Calculated properties

a-HfO2 with an OH site density of 6.7 sites/nm², reaction O-H* + Hf(NO3)4 → O-Hf(NO3)3* + HNO3 at a full inhibitor layer of aniline (bound by aniline + OH* → C6H6N* + H2O; 4.2 per nm²), less one molecule per cell,, 1.19 nm² slab cell, gas phase at 10 Pa by transition-state theory on rev-vdW-DF2//r2SCAN+rVV10 (remark: not checked against measurements; from a constrained structure, not a true saddle; one patch of a glass that a learned potential made; with estimated vibrations) → Arrhenius activation energy of the reaction from the adsorbed state at 250 °C 0.57 eV, log10 of the rate constant from the adsorbed state in s⁻¹ at 250 °C 4.6, log10 of the probability of reaction per gas-surface collision at 250 °C -8.2
wurtzite CoO(0001) with 5.7 bridging OH per nm² (a model of cobalt's native oxide), carrying the product of O-H* + Mo(NtBu)2(NMe2)2 → O-Mo(NtBu)2(NMe2)* + HNMe2, reaction Mo(NtBu)2(NMe2)* + H2 → MoH(NtBu)(NHtBu)(NMe2)*, supercell area of 1.40 nm² by r2SCAN+rVV10 (remark: the reference surface relaxed to a lower form) → length of the new H-N bond in the product 1.01 angstrom, length of the new Mo-H bond in the product 1.72 angstrom
bare W(110) surface, reaction [C3H5O]* + Hf(NMe2)4 → NMe2* + [C3H5O]Hf(NMe2)3* (Hf(NMe2)4 = tetrakis(dimethylamido)hafnium) at a full inhibitor layer of acetone (bound by acetone → C3H5O* + ½ H2; 4.7 per nm²), less one molecule per cell,, supercell area of 1.48 nm² by optB88-vdW//r2SCAN+rVV10 (remark: not checked against measurements; an unconfirmed saddle) → saddle-point energy relative to the isolated reactants 0.67 eV, activation barrier from the adsorbed state 1.77 eV
bare Ru(0001) surface, tricarbonyl(trimethylenemethane)ruthenium adsorbed on a full inhibitor layer of 1-octanethiol (bound by OctSH → C8H17S* + ½ H2; 5.7 per nm²), less one molecule per cell,, 1.57 nm² slab cell, gas phase at 10 Pa by transition-state theory on optB88-vdW//r2SCAN+rVV10 (remark: not checked against measurements; the reference layer relaxed to a lower form; with estimated vibrations) → lg θ_eq for molecular adsorption at 250 °C, with no reactions considered -9.9
bare Cu(100) surface, reaction Ru(EtCp)2 → C14H17Ru* + H* (by C-H scission; Ru(EtCp)2 = bis(ethylcyclopentadienyl)ruthenium) at a full inhibitor layer of aniline (bound by aniline → C6H6N* + ½ H2; 3.9 per nm²), 1.01 nm² slab cell, gas phase at 10 Pa by transition-state theory on optB88-vdW//r2SCAN+rVV10 (remark: not checked against measurements; with estimated vibrations) → log10 of the reverse rate constant in s⁻¹ at 250 °C 9.4, log10 of the probability of reaction per gas-surface collision at 250 °C -21.7
GaN(0001) with θ(OH) = 0.75 and θ(H2O) = 0.25 per top-layer Ga atom, reaction O-H* + MoF6 → O-MoF5* + HF, 1.05 nm² slab cell, gas phase at 10 Pa by transition-state theory on rev-vdW-DF2//r2SCAN+rVV10 (remark: this method missed its lab check on sticking probabilities; a higher saddle may lie on the way; includes a surface proton's move; the polar slab has an unscreened field; the slab has a lower form) → log10 of the site-normalised net rate (s⁻¹) at 150 °C, parallel reactions not considered 4.2, log10 of the site-normalised net rate (s⁻¹) at 250 °C, parallel reactions not considered 4.2, log10 of the site-normalised net rate (s⁻¹) at 350 °C, parallel reactions not considered 4.1, log10 of the site-normalised net rate (s⁻¹) at 450 °C, parallel reactions not considered 3.9
Si(100)-(2×1), with one OH and one H on each dimer, and every OH on the same side of the row, reaction O-[C3H9Si]* + MoCl5 → O-MoCl4* + [C3H9Si]Cl at a full inhibitor layer of (dimethylamino)trimethylsilane (bound by SiMe3(NMe2) + H* → SiC3H9* + C2H7N; 3.4 per nm²), 1.18 nm² cell, gas at 10 Pa by transition-state theory on optB88-vdW//r2SCAN+rVV10 (remark: not checked against measurements; an electron may have moved between the precursor and the surface; from a constrained structure, not a true saddle; the final products' energy is unknown; with estimated vibrations) → log10 of the site-normalised net rate (s⁻¹) at 250 °C, parallel reactions not considered -37.9, log10 of the site-normalised net rate (s⁻¹) at 400 °C, parallel reactions not considered -29.5, log10 of the site-normalised net rate (s⁻¹) at 550 °C, parallel reactions not considered -24.2
bare tetragonal W2N(001), β-Mo2N-type, reaction Ru(tmm)(CO)3 → C7H5O3Ru* + H* (by C-H scission, on the surface's metal atoms; Ru(tmm)(CO)3 = tricarbonyl(trimethylenemethane)ruthenium), 1.46 nm² slab cell, gas phase at 10 Pa by transition-state theory on r2SCAN+rVV10 (remark: this method missed its lab check on sticking probabilities; the slab has a lower form) → log10 of the probability of reaction per gas-surface collision at 250 °C 0.0
bare C54-TiSi2(001), reaction MoCl5 → MoCl4* + Cl* at a full inhibitor layer of bis(dimethylamino)dimethylsilane (bound by SiMe2(NMe2)2 → SiC4H12N* + C2H6N*; 1.3 per nm²), less one molecule per cell,, 1.57 nm² cell, gas at 10 Pa by transition-state theory on optB88-vdW//r2SCAN+rVV10 (remark: not checked against measurements; its electronic state is in doubt; the slab has a lower form; with estimated vibrations) → Arrhenius activation energy of the reaction from the adsorbed state at 400 °C 0.13 eV, log10 of the rate constant from the adsorbed state in s⁻¹ at 400 °C 12.2, log10 of the reverse rate constant in s⁻¹ at 400 °C 9.1, log10 of the forward turnover frequency in s⁻¹ at 400 °C, neglecting the reverse reaction 4.1
bare Pt(111) surface, tricarbonyl(trimethylenemethane)ruthenium adsorbed on a full inhibitor layer of pyridine (bound by pyridine → C5H4N* + ½ H2; 4.2 per nm²), less one molecule per cell,, supercell area of 1.67 nm² by optB88-vdW//r2SCAN+rVV10 (remark: not checked against measurements; it binds more strongly between the inhibitors) → energy of molecular adsorption, with negative values meaning bound -0.72 eV
amorphous Si3N4 with 4.3 NH2 and 4.3 NH per nm², reaction N-H* + Ir(MeCp)(chd) → N-Ir(chd)* + MeCpH (Ir(MeCp)(chd) = (1,3-cyclohexadiene)(methylcyclopentadienyl)iridium), 1.16 nm² cell, gas at 10 Pa by transition-state theory on r2SCAN+rVV10 (remark: this method missed its lab check on sticking probabilities; a higher saddle may lie on the way; its edge-sharing tetrahedra may be unusually reactive; one patch of a glass that a learned potential made; the slab has a lower form) → Arrhenius activation energy of the reaction from the adsorbed state at 250 °C 1.73 eV, log10(ν / s⁻¹) of the reaction out of the adsorbed state at 250 °C 12.0, log10 of the rate constant from the adsorbed state in s⁻¹ at 250 °C -4.7, log10 of the probability of reaction per gas-surface collision at 250 °C -14.8
Si0.5Ge0.5(100) whose mixed Si-Ge dimers bear OH on Si and H on Ge, on alternating sides of the row, reaction O-[C3H9Si]* + HfCl4 → O-HfCl3* + [C3H9Si]Cl at a full inhibitor layer of (dimethylamino)trimethylsilane (bound by SiMe3(NMe2) + H* → SiC3H9* + C2H7N; 3.3 per nm²), 1.22 nm² slab cell, gas phase at 10 Pa by transition-state theory on optB88-vdW//r2SCAN+rVV10 (remark: not checked against measurements; a higher saddle may lie on the way; one random arrangement of the alloy; with estimated vibrations) → Arrhenius activation energy of the reaction from the adsorbed state at 250 °C 2.66 eV, log10 of the rate constant from the adsorbed state in s⁻¹ at 250 °C -13.4, log10 of the reverse rate constant in s⁻¹ at 250 °C 8.0, log10 of the probability of reaction per gas-surface collision at 250 °C -26.4